DFT results

| Compound | Space group | Theory | Remark | Formation enthalpy [eV atom⁻¹] |
|---|---|---|---|---|
| orthorhombic Sr$_2$Mg$_2$GaSn intermetallic | Pmc2$_1$ | LDA | doubtful: it includes the strain energy of another functional's geometry | -0.47 |
| Pt5S4Se6 | P3m1 | PET-MAD-S 1.6+D3(BJ) (machine-learned potential) | - | -0.48 |
| YInO3 | Pnma | PBEsol | - | -2.60 |
| monoclinic barium strontium iridium oxide (BaSr$_2$IrO$_6$) | C2/m | MACE-MPA-0 (machine-learned potential) | - | -2.12 |